Calculated properties

crystal & system & functional & remark & result \\
\hline
amorphous Al$_2$O$_3$ with 7.2 OH/nm² & trimethylaluminium adsorbed on a full inhibitor layer of acetic acid (bound by AcOH + OH* → C2H3O2* + H2O; 5.4 per nm²), less one molecule per cell,, 10 Pa gas pressure, 1.11 nm² cell & transition-state theory on HSE06-D3(BJ)//r2SCAN+rVV10 & not checked against measurements; one patch of a glass that a learned potential made; the reference layer relaxed to a lower form; the slab has a lower form; with estimated vibrations & log10 of the equilibrium fractional coverage by the intact molecule at 250 °C, ignoring reactions -1.0 \\
TiN (100), bare & dicarbonyl(methylcyclopentadienyl)(nitrosyl)molybdenum adsorbed on a full inhibitor layer of acetylacetone (enol) (bound by Hacac → C5H7O2* + ½ H2; 3.4 per nm²), less one molecule per cell,, 10 Pa gas pressure, 1.78 nm² cell & transition-state theory on optB88-vdW//r2SCAN+rVV10 & not checked against measurements; it binds more strongly between the inhibitors; with estimated vibrations & log10 of the equilibrium fractional coverage by the intact molecule at 250 °C, ignoring reactions -8.0 \\
amorphous TiO2 with 4.1 OH per nm² & tetrakis(dimethylamido)hafnium adsorbed on a full inhibitor layer of ethanol (bound by EtOH + OH* → C2H5O* + H2O; 4.1 per nm²), less one molecule per cell,, 1.46 nm² cell, gas at 10 Pa & transition-state theory on r2SCAN+rVV10 & not checked against measurements; one patch of a glass that a learned potential made; with estimated vibrations & log10 of the equilibrium fractional coverage by the intact molecule at 250 °C, ignoring reactions -2.5 \\
bare W(110) surface & MoOF4 adsorbed on a full inhibitor layer of (dimethylamino)trimethylsilane (bound by SiMe3(NMe2) → SiC5H14N* + ½ H2; 2.0 per nm²), 10 Pa gas pressure, 1.48 nm² cell & transition-state theory on rev-vdW-DF2//r2SCAN+rVV10 & not checked against measurements; with estimated vibrations & log10 of the equilibrium fractional coverage by the intact molecule at 400 °C, ignoring reactions -4.1 \\